DFT results

According to DFT (r2SCAN), NiAu2Sn4 in C2/m has a states at Fermi level with spin-orbit coupling of 0.37 per eV per atom. At the r²SCAN+rVV10 level, C28H26N2Te2 in P-1 shows an electron mass (at 16° from a) of 1.5 m_e and an electron mass (at 19° from the normal to the ac plane) of 2.7 m_e. At the DFT (r2SCAN) level, Na3AlS3 in P21/c shows a r2SCAN gap without the coupling of 3.83 eV. According to DFT (r2SCAN), ZrTiNi2Cu2Al2 in P-4m2 has a permittivity at 633 nm (ε1) of 5.7 and a permittivity at 633 nm (ε2) of 13. According to DFT (r2SCAN), La2Ni2Ag3 in C2/m has an interband ε2 (0.5 eV) of 59, an interband ε2 (0.75 eV) of 41, an interband ε2 (1 eV) of 29, an interband ε2 (1.25 eV) of 26, an interband ε2 (1.5 eV) of 24 and an interband ε2 (2 eV) of 21. According to DFT (r2SCAN), Pd5Sb in Cmmm has a states at Fermi level with spin-orbit coupling of 0.54 per eV per atom. At the r²SCAN+rVV10 level, C12H21NO2 in Cc shows a field gradient Vzz (N) of -7.92 ×10²¹ V/m², a field gradient's asymmetry (N) of 0.03, a quadrupole coupling size (N) of 3.92 MHz and a highest NQR line (N) of 2.97 MHz. At the DFT (r2SCAN) level, gadolinium dodecaboride in Fm-3m shows an elastic constant (C11) of 446 GPa, an elastic constant (C12) of 109 GPa and an elastic constant (C44) of 249 GPa. At the DFT (r2SCAN) level, MgZrPt2 in Fm-3m shows a permittivity at 633 nm (ε1) of -4.0 and a permittivity at 633 nm (ε2) of 6.2. At the DFT (r2SCAN) level, Zr6Ga3C2N in C2/m shows a nearest neighbours (Zr–C) of 2.29 Å, a nearest neighbours (Zr–N) of 2.29 Å and a nearest neighbours (Zr–Ga) of 2.92 Å. According to DFT (r2SCAN), YCu3Zn in I4mm has an energy of formation of -0.2 eV per atom. According to r²SCAN + SOC, SrCa3N2I2 in P3m1 has a valence spin splitting of 0.00 meV and a conduction spin splitting of 0.00 meV.